Calculated properties

* amorphous Si3N4 with 4.3 NH2 and 4.3 NH per nm², etch step (*N)3Si(NH2) + HCl(g) → (*N)3SiCl + NH3(g) (HCl replacing NH2), at the Si that starts bonded to N at 1.72, N at 1.75, N at 1.77 and N at 1.77 Å, whose 1.72 Å bond breaks, 1.16 nm² cell: transition-state theory on r²SCAN+rVV10 (remark: this method missed its lab check on barriers; a higher saddle may lie on the way; its edge-sharing tetrahedra may be unusually reactive; one patch of a glass that a learned potential made; one site of one small amorphous model; the saddle covers only a later part of the step; the surface is metastable, as it has a lower form) log base 10 of the number of barrier crossings per second per open site from the gas at 600 °C and 1 Torr -0.8, log10 of the forward rate constant (s⁻¹) at 25 °C, starting from the adsorbed reactant -17.4, log10 of the forward rate constant (s⁻¹) at 250 °C, starting from the adsorbed reactant -4.2, log10 of the forward rate constant (s⁻¹) at 600 °C, starting from the adsorbed reactant 2.9
* cubic Y2O3 (space group Ia-3), N on O's site next to a vacancy of Y, charge -1, spin 1/2, on the Y site with 6 O at a mean 2.28 Å, about C1 symmetry, nucleus: Y with 6 O at 2.24 to 2.33 Å, 5.0 Å from the atom with the most spin: HSE06 (remark: this charge is never the stable one) site spin magnetisation (Voronoi-cell integration) 0.001 electrons, p-projected spin magnetization within the atom's PAW sphere 0.001 electrons, integrated d spin density inside the atomic PAW sphere 0.001 electrons